First-principles data

Formula  Case  Functional  Remark  Result
(101)-oriented alpha-cristobalite SiO2 with 4.9 Q3 Si-OH surface sites per nm²  band of the antisymmetric C-H stretch of CH3 bonded to N (the lower in wavenumber of 2 such; 2 modes per cell) at the reacting site after the step O-H* + SiMe2(NMe2)2 → O-SiMe2(NMe2)* + HNMe2, 1.6 nm² cell  DFT (PBEsol)  not checked against measurements; the product may have lower forms  infrared intensity (per cell, field normal to the surface) 8.3 km/mol
clean, 2×1-reconstructed (001) face of silicon  band of the Si-H stretch of SiH bonded to two Cl and Si (one mode per cell) at the reacting site after the step SiH2Cl2(g) → SiHCl2* + H* (at the two atoms of one dimer (bare Si and bare Si)), 2.4 nm² cell  r2SCAN+rVV10  not checked against measurements; this method's intensities are noisy on Si and Ge, and weak ones by twofold or more; the product may have lower forms  infrared intensity (per cell, field normal to the surface) 0.1 km/mol
hydroxylated monoclinic HfO2(-111), with 2.3 terminal OH and 2.3 bridging OH per nm²  band of the C-C stretch of CH bonded to two C (the 2nd highest in wavenumber of 3 such; one mode per cell) at the reacting site after the step OH* + aniline → NHPh* + H2O, 1.3 nm² cell  r2SCAN+rVV10  not checked against measurements; the product may have lower forms  infrared intensity (per cell, field normal to the surface) 0.1 km/mol
OH-terminated α-Al2O3(0001) with 15.3 bridging OH nm⁻²  band of the bend of OH bonded to two Al (the 3rd highest in wavenumber of 3 such; one mode per cell) at the reacting site before the step O-H* + MoOCl4 → O-MoOCl3* + HCl, 1.4 nm² cell  DFT (PBEsol)  not checked against measurements; less sure, as it couples to atoms that were held; rough, from few k-points  infrared intensity (per cell, summed over both in-plane directions) 710 km/mol